DFT results

[r²SCAN on HSE06 geometries] monoclinic HfO2 [P21/c, No. 14], N_O-Nb_Hf complex, charge +1, spin 1/2, on the O site with 3 Hf at a mean 2.08 Å, about C1 symmetry, nucleus: O with 3 Hf at 2.17 to 2.27 Å and 1 Nb at 2.20 Å, 2.85 Å from the atom with the most spin (remark: this charge is never the stable one): quadrupole coupling eQVzz/h of ¹⁷O = -1.65 MHz, net spin on the atom (in its Voronoi cell) = 0.024 electrons
[r²SCAN on HSE06 geometries] alpha-Al2O3 [R-3c], La on Al's site next to Zr on Al's site, charge -1, spin 1, about C1 symmetry, nucleus: O with 2 Al at 1.73 to 1.82 Å, 1 Zr at 2.09 Å and 1 La at 2.40 Å, 2.09 Å from the atom with the most spin: quadrupole coupling eQVzz/h of ¹⁷O = -2.03 MHz, net spin on the atom (in its Voronoi cell) = 0.093 electrons